Simulation summary

Formula	Space group	Case	Method	Remark	Density of states within about 0.4 eV of the Fermi level [states/eV per atom]
TiPtS₂Se₂	P3̄m1	Ga substitutional on Pt (Ga_{Pt}), 1 out of 4	vdW-DF-C09	-	0.288
TaIrSi	Pnma	Pt substitutional on Ir (Pt_{Ir}), 1 out of 8	MS2	-	0.319
Y2Al3SnSi	Cm	As substituting for Sn, 1 in 4	DFT-r2SCAN	-	0.270
TaNbN₂	P6̄m2	neutral N monovacancy (V_{N}), 36 atoms per supercell	DFT-r2SCAN	-	0.157
2H-niobium(IV) selenide	-	neutral native Se interstitial (Seᵢ), 24 atoms per supercell	PBE+D3(BJ)	-	0.471
W₂MoReS₈	Pmm2	neutral W monovacancy (V_{W}) (site 1 of 2), 24 atoms per supercell	PBE+D3(BJ)	doubtful	0.545
NbW₃S₂Se₆	P3m1	Te substitutional on Se (Te_{Se}) (site 1 of 6), 1 out of 18	r²SCAN+D3(BJ)	-	0.232
Hf₂ZrTiN₄	Pmmm	C substitutional on N (C_{N}) (next to 4 Hf and 2 Ti), doped with 25% carbon	AM05	-	0.311